formula; space group; case; functional; closest separation of the Se atom pair [Å]
Rb2K4Tl2SeCl7; P1; middle pair; HSE06; 2.406
Ru4SeCl9Br2; Pmm2; far pair; r²SCAN+D3(BJ); 5.678
Y3CuSnSeS6; P63; far pair; HSE06; 6.487
Ge3Bi10Se2Te21; P3; close pair; r²SCAN+rVV10; 4.569